Computed values

Q: What does MEAM (force field) give for PdNi₃ (space group Fm3̄m, #225) (remark: without LO-TO splitting)?
A: The maximum zone-center phonon frequency (no LO-TO splitting) is 276 1/cm.

Q: What does PBE give for InNaF₄ (space group R3̄m, #166) (remark: without LO-TO splitting)?
A: The maximum zone-center phonon frequency (no LO-TO splitting) is 440 1/cm.